r2SCAN+rVV10 predicts that a surface Co atom (bonded to 9 Co, and to Zn of the adsorbate; level with the adsorbate-free surface's top heavy atom; one of 3 alike) beside the adsorbed product of the step ZnEt* → Zn* + Et* (earlier: ZnEt2 dissociates at its bond to Et) on bare Co(0001) slab (coverage 1.19 per nm²) (remark: the product may have lower forms) has a shortest Co-Co bond distance of 2.39 Å, a largest bonded Co–Co distance of 2.51 Å and a cobalt–zinc bond distance to the adsorbate of 2.44 Å.